ordered W0.5Mo1.5N3 (space group P6322) / DFT-r2SCAN / volume 10.7 Å³/atom
GeTa2O7 (space group Cm) / r2SCAN+rVV10 / density 7.02 g/cm³ / energy above competing phases 95 meV/atom / cohesive energy 6.74 eV/atom
SrCoMnN2 (space group P42/mmc) / DFT-r2SCAN / net moment 0.40 μB/atom
Co2Pd3 (space group R-3m) / DFT-r2SCAN / net moment 0.96 μB/atom